Computed values

| formula | space group | case | theory | remark | result |
|---|---|---|---|---|---|
| ScGe2SbS5 | P3m1 | - | rev-vdW-DF2 | doubtful | mean electron effective mass 0.77 electron masses |
| GeSi3 | Pmma | P at the Si position (PSi) (site 3 of 3), 1 of 24 replaced | r2SCAN meta-GGA | doubtful | substitution energy 0.33 eV |
| NaMo3S3 | P6_3/m | (0001) slab, 8.9 Å thick | SevenNet-0+D3(BJ) (machine-learned potential) | - | surface energy 1.18 J/m² |
| wurtzite InSb | P63mc | (11-20) surface, 4.7 Å film | PET-OMAD-S (machine-learned potential) | - | surface energy 0.36 J/m² |